Crystal  Symmetry  Method  Result  observed
PbTi2O6  P-31m  HSEsol  calculated Eg^dir 3.06 eV; calculated Eg (with SOC) 2.65 eV; crystallographic density Dx 6.68 g/cm3  -
monoclinic ZrO2  P21/c  r²SCAN  crystallographic density Dx 5.78 g/cm3; E_compound − E_competing phases -365 meV atom⁻¹; cohesive energy (E_coh) 7.52 eV atom⁻¹  density 5.68 g/cm³ (α), cohesive energy 7.63 eV per atom (monoclinic, atomization enthalpy at 298 K, thermochemical cycle)
ScInO2  R-3m  r²SCAN  volume 14.3 Å3/atom  -
Sr5Co2N4  P4/ncc  r²SCAN  net spin moment 0.00 μ_B/atom  -
CuZn2AlSe4  I-42m  HSE06  calculated Eg^dir 2.30 eV; calculated Eg (with SOC) 2.23 eV  -
KAgMo3O10  Pnma  r2SCAN+U  crystallographic density Dx 4.66 g/cm3; E_compound − E_competing phases 30 meV atom⁻¹  -
Sc6MoO12  R-3  r²SCAN  crystallographic density Dx 4.32 g/cm3; E_compound − E_competing phases 8 meV atom⁻¹; cohesive energy (E_coh) 6.84 eV atom⁻¹  -
Ba2CaMoO6  I4/m  r2SCAN+rVV10  crystallographic density Dx 5.77 g/cm3; E_compound − E_competing phases -51 meV atom⁻¹; cohesive energy (E_coh) 5.99 eV atom⁻¹  -